Computed values

N$_{2}$Te$_{3}$Y$_{4}$ in C2/m, #12
functional: DFT (r2SCAN)
calculated smallest valence-to-conduction band gap at the same k-point: 1.515 eV

Hg$_{5}$S$_{2}$Te$_{3}$ in I-4m2, #119, (100) face, 8.9 Å thick layer
functional: hybrid DFT (HSE06)
remark: doubtful: the cells may differ in a second way, such as a distortion that only some of them made, so their differences needn't come from the stated change
calculated smallest valence-to-conduction band gap at the same k-point: 1.081 eV

As$_{2}$BCs$_{3}$ in C2/c, #15, (110) face, 20.2 Å thick layer
functional: hybrid DFT (HSE06)
calculated smallest valence-to-conduction band gap at the same k-point: 1.801 eV

InGaAl2O6 in C2/c
functional: hybrid DFT (HSE06)
calculated smallest valence-to-conduction band gap at the same k-point: 3.560 eV